First-principles data

[PBEsol] Al2Pd3Zn (P4/mmm): ΔEf = -0.8 eV per atom
[vdW-DF-C09] BaMg2H6 (P4/mmm) (remark: without LO-TO splitting): maximum zone-center phonon frequency (no LO-TO splitting) = 1702 cm^-1
[PET-OMat-S (machine-learned potential)] LaYCuZn (F-43m): min. optical phonon freq. at Γ (imag. as negative) = 74.60 cm^-1
[PET-OMAD-S (machine-learned potential)] BaS2 (barium disulfide) (I4/mcm), +0.5% biaxial strain parallel to (001): ΔE vs. the undeformed cell = 0.335 meV atom⁻¹, average in-plane stress (σxx + σyy)/2 (tensile > 0) = 0.402 GPa
[PET-OMAD-S (machine-learned potential)] Ga2AlPAs2 (Cm): ΔEf = -0.4 eV per atom
[HSE06] LaZnPO (R-3m), under uniaxial strain of -4.5% in the [11-20] direction: atomic volume = 18 A^3/atom
[OFR2] La5YAu4Li2 (I4mm): theoretical bandgap = 0.0 eV
[HSE06] CsRb2Ir3Se6 (Cm): min. optical phonon freq. at Γ (imag. as negative) = 63.12 cm^-1
[PBEsol] La3Ge (Pm-3m), same cell size and shape as La3Sn (remark: doubtful): ρ(300 K) = 111 μΩ·cm
[MACE-MPA-0 (machine-learned potential)] Li7O2Cl3 (I4/mmm): min. optical phonon freq. at Γ (imag. as negative) = 64.01 cm^-1
[HSE06] KCaSb (P4/nmm): ΔEf = -0.9 eV per atom
[HSE06] ordered In1.5Al0.5P (Ibam): near-Fermi-level density of states (DOS, window half-width ≈ 0.4 eV) = 0.217 states/eV per atom